GGA-PBE predicts that C2Ge4Si5Sn (No. 8) (+0.8% uniaxial strain along [100]) has a density of states N(E) averaged over approximately EF ± 0.4 eV of 0.070 states/eV per atom, a strain energy per atom of 0.457 meV atom⁻¹ and an axial stress under uniaxial loading (tensile positive) of 1.022 GPa.
In the lab, GaP0.5As0.5 (alloy, F-43m) shows a smallest direct gap of 2.04 eV (polycrystal, 1e+17 carriers per cm³, 300 K, electroreflectance). GW (G0W0@PBE) gives CuPt-ordered Ga2PAs (R3m) a computed smallest valence-to-conduction band gap at the same k-point of 1.531 eV.